Computed values

Task: estimate the PBEsol result for monoclinic Zr3TiCo2Ge2 (zirconium titanium cobalt germanide) (Pm) (remark: doubtful: the cell and its end members may not have kept one structure).
Answer: energy of mixing from Zr2CoGe and Ti2CoGe in the Pmc21 structure 11.16 meV/atom